First-principles data

HSE06 ΔSCF on r²SCAN+rVV10 geometries run on (-111)-oriented monoclinic ZrO2 after surface hydroxylation (4.5 × 10¹⁴ OH/cm² in bridging sites), surface Zr atom (bonded to 6 O; 1.3 Å below the adsorbate-free surface's top heavy atom) beside the adsorbed product of the step O-H* + GaMe3 → O-GaMe2* + CH4, adsorbed at a surface density of 0.75 × 10¹⁴ per cm² (remark: its lab check passed, but had no case like this; its calibration, in a metal, may not carry over; the product may have lower forms; less sure for a transition metal in a compound) finished: Zr 3d5/2 core ionization energy (relative to the vacuum level of the surface with no adsorbate, calibrated using one experimental peak) = 186.55 eV